formula	symmetry	method	magnetic moment [μB per atom]
Cr₂PtSe₂Te₄	No. 156	rev-vdW-DF2	0.58
CuMnO2	P-1	LDA+U	0.00